We ran rev-vdW-DF2//r2SCAN+rVV10 on the removal of one surface atom as SiF(g) on 4H-SiC(0001), with one H on each top Si atom, after replacing 3.1 H per nm² by F (0.98 nm² cell) (remark: not checked against measurements; an upper bound; on the hexagonally stacked one of this polytype's two terraces) and found that its energy of removal at the most favourable site found, using surface ligands where any are needed is 9.34 eV.

We ran r2SCAN+rVV10 on the removal of one surface atom as SiBr(g) on Si0.5Ge0.5(100)-(2×1), with one H on each dimer atom, after replacing 6.5 H per nm² by Br (1.23 nm² cell) (remark: not checked against measurements; an upper bound; one random arrangement of the alloy) and found that its energy of removal at the most favourable site found, using surface ligands where any are needed is 5.53 eV.

When the removal of one surface atom as H2O(g) on surface-hydroxylated m-ZrO2(-111) having 4.5 bridging hydroxyls (OH) per nm² and then taking up 0.8 HF/nm² (1.33 nm² cell) is calculated with r2SCAN+rVV10 (remark: not checked against measurements; a rebuilt layer, which a real surface needn't reach; an upper bound), the energy of removal at the most favourable site found, using surface ligands where any are needed is 1.25 eV.

When the removal of one surface atom as HfBr4(g) on HBr/a-HfO2 (coverage 7.5 nm⁻², clean starting surface) (1.20 nm² cell) is calculated with HSE06//r2SCAN+rVV10 (remark: not checked against measurements; a rebuilt layer, which a real surface needn't reach; an upper bound; one patch of a glass that a learned potential made), the energy of removal at the most favourable site found, using surface ligands where any are needed is 1.21 eV.

When the removal of one surface atom as SiH4(g) on initially bare Si(100), with buckled dimers (p(2×2)), after adsorbing 3.4 H per nm² (1.18 nm² cell) is calculated with RPBE//r2SCAN+rVV10 (remark: not checked against measurements; an upper bound), the energy of removal at the most favourable site found, using surface ligands where any are needed is 4.79 eV.

We ran r2SCAN+rVV10 on the removal of one surface atom as GaCl3(g) on clean (10-10) surface of GaN following HCl adsorption to a coverage of 6.1 molecules/nm² (0.99 nm² cell) (remark: not checked against measurements; an upper bound) and found that its energy of removal at the most favourable site found, using surface ligands where any are needed is 6.15 eV.

When the removal of one surface atom as Cu(g) on Cu(110) slab, initially bare, with F surface coverage of 11.2 atoms per square nanometre (0.72 nm² cell) is calculated with RPBE//r2SCAN+rVV10 (remark: not checked against measurements; a rebuilt layer, which a real surface needn't reach; an upper bound), the energy of removal at the most favourable site found, using surface ligands where any are needed is 3.09 eV.

We ran HSE06//r2SCAN+rVV10 on the removal of one surface atom as CO2(g) on O/diamond(100), coverage 7.9 O nm⁻², adsorbed on the clean 2×1 reconstruction with symmetric dimers (1.01 nm² cell) (remark: not checked against measurements; a rebuilt layer, which a real surface needn't reach; an upper bound; r2SCAN+rVV10's magnetism here may be an artefact) and found that its energy of removal at the most favourable site found, using surface ligands where any are needed is 2.96 eV.

We ran rev-vdW-DF2//r2SCAN+rVV10 on the removal of one surface atom as NiBr2(g) on initially bare NiAl(110), after adsorbing 8.7 Br per nm² (0.92 nm² cell) (remark: not checked against measurements; an upper bound) and found that its energy of removal at the most favourable site found, using surface ligands where any are needed is 4.30 eV.

We ran r2SCAN+rVV10 on the removal of one surface atom as H2O(g) on clean (110) surface of rutile-phase SnO2 following HCl adsorption to a coverage of 7.0 molecules/nm² (1.29 nm² cell) (remark: not checked against measurements; a rebuilt layer, which a real surface needn't reach; an upper bound; sensitive to the slab's thickness) and found that its energy of removal at the most favourable site found, using surface ligands where any are needed is 0.73 eV.

We ran RPBE//r2SCAN+rVV10 on the removal of one surface atom as SO2(g) on monolayer MoS2 with 8.6 × 10¹⁴ cm⁻² of adsorbed oxygen (1.40 nm² cell) (remark: not checked against measurements; a rebuilt layer, which a real surface needn't reach; an upper bound; its electronic state is in doubt) and found that its energy of removal at the most favourable site found, using surface ligands where any are needed is -0.53 eV.

When the removal of one surface atom as H2O(g) on OH-bearing a-Ta2O5 + 0.8 HF(ads)/nm² in a rearranged geometry (1.27 nm² cell) is calculated with r2SCAN+rVV10 (remark: not checked against measurements; an upper bound; one patch of a glass that a learned potential made), the energy of removal at the most favourable site found, using surface ligands where any are needed is 1.15 eV.